Computed values

With HSE03, we obtain for tetragonal intermetallic NiPd2Fe (P4/mmm, #123) a density of states N(E) averaged over approximately EF ± 0.2 eV of 0.525 states/eV per atom, a spin polarisation near the Fermi level of -57.78 % and a highest spin magnetic moment among all atomic sites of 3.691 μ_B.
Calculations on tetragonal ordered Sn0.5Si0.5O2 (P4122, #91) with HSE yield a density ρ of 2.661 g cm⁻³, an average nearest-neighbor distance of 1.701 Å, a cell length a of 8.120 Å and a lattice constant c of 7.979 Å.
Calculations on tetragonal intermetallic CrFeNi6 (P4/mmm, #123) with GGA-PBEsol yield a density of states N(E) averaged over approximately EF ± 0.2 eV of 1.011 states/eV per atom, a spin polarisation near the Fermi level of 15.96 % and a highest spin magnetic moment among all atomic sites of 2.914 μ_B.
With r2SCAN+D3(BJ), we obtain for monoclinic zirconium tin selenide (Zr2Sn3Se10) (C2/m, #12) a computed smallest valence-to-conduction band gap at the same k-point of 0.825 eV.
Calculations on tetragonal copper gold aluminum selenide (CuAuAl2Se4) (I-4, #82) with LMBJ yield a computed smallest valence-to-conduction band gap at the same k-point of 1.375 eV.
Calculations on tetragonal intermetallic Ti3Au5 (P4/mmm, #123) (+0.75% shear strain between [001] and [100]) with PBEsol+DMFT yield a maximum long-time d-shell magnetic moment in the paramagnetic phase of 0.435 μ_B, a maximum instantaneous local moment of a d shell of 1.701 μ_B and an effective mass enhancement of 1.420.
Calculations on triclinic C22H4F8O2 (P-1, #2) (at 4 GPa) with SCAN yield a computed bandgap of 1.55 eV.
With r2SCAN+SOC, we obtain for tetragonal strontium gold antimonide (Sr4Au3Sb) (I4/mmm, #139) (+2% biaxial strain in the (001) plane, other dimensions held) a computed bandgap of 0.00 eV.
Calculations on monoclinic GeIrTe4 (P2/m, #10) (on the lattice of IrSnTe4) with rVV10 yield a density of states N(E) averaged over approximately EF ± 0.2 eV of 0.507 states/eV per atom, a GH of 21.42 GPa, an aggregate Young's modulus Y (VRH) of 53.96 GPa and a Poisson's ratio (Voigt–Reuss–Hill average) of 0.260.
With PET-OMat-S (machine-learned potential), we obtain for orthorhombic intermetallic Au3Cd4 (Immm, #71) a formation energy per atom of -0.16 eV/atom.
With MACE-MPA-0 (machine-learned potential), we obtain for Mn2RuAuSb2 (P-4m2) a mean atomic volume of 20.5 Å³/atom.
Calculations on rhombohedral AsLuO3 (R3m, #160) with HSE yield a GH of 26.04 GPa, an aggregate Young's modulus Y (VRH) of 70.59 GPa, a Poisson's ratio (Voigt–Reuss–Hill average) of 0.355, a polycrystalline longitudinal elastic wave velocity vl of 4.426 km s⁻¹, a polycrystalline transverse sound velocity of 2.096 km s⁻¹ and a θD from the mean sound velocity of 274.7 K.
With PET-OMat-S (machine-learned potential), we obtain for tetragonal intermetallic Sc4CuAuAg6 (I4mm, #107) a bulk modulus B of 92 GPa.
Calculations on monoclinic As3BiSe6 (P21/m, #11) (-0.75% biaxial strain in the (001) plane) with evGW0@r2SCAN yield a computed bandgap of 0.99 eV.
Calculations on trigonal intermetallic Fe7Co2 (P-3m1, #164) (+0.5% biaxial strain in the (0001) plane) with optPBE-vdW yield a mean atomic volume of 11.7 Å³/atom.
Calculations on hexagonal intermetallic Ba5Ga5Sn (P-6m2, #187) (+2.4% biaxial strain in the (0001) plane) with LDA yield a computed bandgap of 0.00 eV.
With GGA-PBEsol, we obtain for monoclinic intermetallic Ni2Pd8Ga (C2/m, #12) (no spin) a cell length a of 13.56 Å, a lattice constant b of 3.869 Å, a lattice constant c of 6.003 Å, a density ρ of 11.39 g cm⁻³ and an average nearest-neighbor distance of 2.610 Å.
Calculations on hexagonal Ge2Sb2Te5 with rev-vdW-DF2 (remark: doubtful: the k-mesh, or the interpolation on it, may be too coarse) yield a density of states N(E) averaged over approximately EF ± 0.2 eV of 0.107 states/eV per atom.
With GGA-PBEsol, we obtain for tetragonal intermetallic CoAu2Al2 (I4/mmm, #139) (on the lattice of CoCu2Al2) a density of states N(E) averaged over approximately EF ± 0.2 eV of 0.877 states/eV per atom, a spin polarisation near the Fermi level of -60.33 % and a highest spin magnetic moment among all atomic sites of 1.435 μ_B.
Calculations on trigonal AlSbSe2Te (P3m1, #156) with RPA@r2SCAN yield a formation energy per atom of -0.54 eV/atom.
With r²SCAN, we obtain for InHF2 (P63/mmc) an electron effective mass m* of 0.55 m_0.
With GFN1-xTB (tight binding), we obtain for TiWS2Se2 (P-3m1) (remark: doubtful: it relaxed to a cell whose proportions differ from the given one's by over 8%) a mean atomic volume of 17.6 Å³/atom.
Calculations on trigonal O6S2Ti (P-3m1, #164) with HSE06+D3(BJ) yield a computed bandgap of 3.31 eV.
With HSE06+D3, we obtain for orthorhombic CSe2 (Cmce, #64) (at 3 GPa) an enthalpy with the P42/mnm phase taken as zero of -34.83 meV per atom.
Calculations on orthorhombic intermetallic TaW3Cu2 (Cmmm, #65) with optPBE-vdW yield a formation energy per atom of 0.22 eV/atom.
With SevenNet-l3i5 (machine-learned potential), we obtain for rhombohedral magnesium lutetium hafnium oxide (MgLu2HfO6) (R3, #146) a formation energy per atom of -3.42 eV/atom.
With HSE12, we obtain for orthorhombic Ge3SeTe2 (Pmmn, #59) (+2% biaxial strain in the (100) plane) a computed smallest valence-to-conduction band gap at the same k-point of 0.988 eV.
With GGA-PBEsol, we obtain for hexagonal intermetallic BaRh3Sn2 (P6/mmm, #191) a density of states N(E) averaged over approximately EF ± 0.2 eV of 0.378 states/eV per atom, a GH of 62.82 GPa, an aggregate Young's modulus Y (VRH) of 160.1 GPa, an elastic modulus C11 of 174.4 GPa, an elastic modulus C12 of 52.26 GPa and an elastic modulus C13 of 101.8 GPa.
With EV93, we obtain for CrRu4 (I4/m) a density of states N(E) averaged over approximately EF ± 0.2 eV of 1.236 states/eV per atom.
Calculations on monoclinic manganese aluminum boride (MnAlB) (C2/m, #12) with HSE yield a computed bandgap of 0.70 eV.
Calculations on BeHg5S4Te2 (P3m1) with PET-MAD-S 1.6 (machine-learned potential) yield a mean atomic volume of 26.9 Å³/atom.
With LAK, we obtain for monoclinic ordered In0.5Al0.5S (Cm, #8) (remark: doubtful: it includes the strain energy of another functional's geometry) a formation energy per atom of -1.05 eV/atom.